First-principles data

Formula & Space group & System & Theory & Result \\
\hline
orthorhombic platinum monogermanide & - & +1.5% biaxial strain in (100), no Poisson relaxation & LDA & density of states within about 0.2 eV of the Fermi level 0.286 states/eV per atom \\
SrHgSn & P63mc & +2% uniaxial strain along [0001] & r2SCAN & density of states within about 0.2 eV of the Fermi level 0.152 states/eV per atom; energy relative to the unstrained cell 0.459 meV/atom; uniaxial stress, positive in tension 0.244 GPa \\
Au$_2$In$_2$Sb & P$\bar{3}$m1, No. 164 & uniaxially strained by -1.5% along [11$\bar{2}$0] & HSE06 & density of states within about 0.2 eV of the Fermi level 0.357 states/eV per atom \\
CaPdGaGe & R3m & - & SCAN+rVV10 & density of states within about 0.2 eV of the Fermi level 0.424 states/eV per atom; mean Fermi velocity 6.099 10⁵ m/s \\